compound	symmetry	system	method	remark	result
lanthanum gallium selenide (LaGaSe2)	P21	+2% biaxial strain in the (001) plane	r²SCAN	-	volume 26.0 Å³/atom
Nb3MoS5Se3	P3m1	-	rVV10	-	elastic constant C33 57.77 GPa; elastic constant C44 6.00 GPa; Poisson's ratio (Hill average) 0.305
magnesium cadmium zinc selenide (MgCd2Zn3Se6)	P3m1	-	GGA-PBEsol	-	formation energy -0.70 eV/atom
tin indium telluride (SnIn4Te7)	P-3m1	on the lattice of SnSb4Te7	rVV10	-	lowest optical phonon at the zone centre (negative if imaginary) -44.10 cm⁻¹
indium bismuth sulfide (InBiS2)	C2/m	at 2 GPa	GGA-PBEsol	-	density of states within about 0.4 eV of the Fermi level 0.134 states/eV per atom; highest zone-centre vibration of the computed cell 336.3 cm⁻¹
fct FePt	-	-	DFT-LDA	without LO-TO splitting	highest zone-center phonon 241 cm-1
Rb2CaMgBi2 intermetallic	P-4m2	-	PET-OMat-S (machine-learned potential)	-	elastic constant C44 8.48 GPa; Poisson's ratio (Hill average) 0.247; longitudinal speed of sound in a polycrystal 2.619 km/s; transverse speed of sound in a polycrystal 1.518 km/s; elastic Debye temperature 146.2 K
silver titanium telluride (Ag4TiTe4)	I-42m	-4.5% biaxial strain in the (110) plane	r²SCAN	without LO-TO splitting	highest zone-center phonon 273 cm-1
SrAlInSnO6	R3	+1% biaxial strain in the (11-20) plane	r²SCAN	without LO-TO splitting	highest zone-center phonon 596 cm-1
Ni2Al intermetallic	Cmc21	-	r²SCAN	-	density 6.869 g/cm³; mean distance to the nearest neighbour 2.437 Å; lattice constant a 2.586 Å; lattice constant b 8.119 Å; lattice constant c 6.650 Å; mean distance from the Ni site to its first shell of neighbours 2.506 Å
BiSbSe2Te	P21/m	-	vdW-DF-cx	-	hole mass (harmonic mean over directions) 0.134 m_e
Sr2GeSiN4	I-4	-	BLYP+D3(BJ)	doubtful: it includes the strain energy of another functional's geometry	formation energy -1.27 eV/atom
In4PAsSb2	R3m	at 2 GPa	r²SCAN	-	lattice constant a 4.388 Å; lattice constant c 43.12 Å; density 5.602 g/cm³; mean distance to the nearest neighbour 2.648 Å; shortest distance from In to its first shell of neighbours 2.545 Å; longest distance from In to its first shell of neighbours 2.802 Å
potassium lithium magnesium oxide (KLiMg3O4)	Cm	-	HSE	-	calculated band gap 5.05 eV
Y2GeO5	Cmc21	on the lattice of Bi2GeO5	GGA-PBEsol	-	calculated smallest direct gap 2.757 eV
barium bismuth arsenide (BaBiAs)	P21/m	-	DFT-LDA	doubtful	density of states within about 0.2 eV of the Fermi level 0.377 states/eV per atom
Ta2NbAsP2	Amm2	-1% uniaxial strain along [001]	r²SCAN	-	longest distance from P to its first shell of neighbours 2.547 Å; mean transverse strain 0.265 %
ZrRuRhGa intermetallic	F-43m	-	PET-OMat-S (machine-learned potential)	-	formation energy -0.75 eV/atom
potassium lanthanum tin oxide (KLaSn2O6)	C2/m	on the lattice of KLaTi2O6	r²SCAN	-	calculated band gap 3.61 eV
Sc2AuAl3 intermetallic	R-3m	-	GGA-PBEsol	-	volume 17.6 Å³/atom
ordered In0.25Al0.75Sb	Cm	-	AM05	without LO-TO splitting	highest zone-center phonon 316 cm-1
potassium lithium magnesium telluride (KLiMgTe2)	I-4m2	-	HSE	-	electron effective mass 0.22 m_e
Ba4MgIn	P4/mmm	-	SCAN+rVV10	-	volume 47.5 Å³/atom
Gd2MnCo2	Immm	-	MACE-MPA-0 (machine-learned potential)	-	lowest optical phonon at the zone centre (negative if imaginary) 82.79 cm⁻¹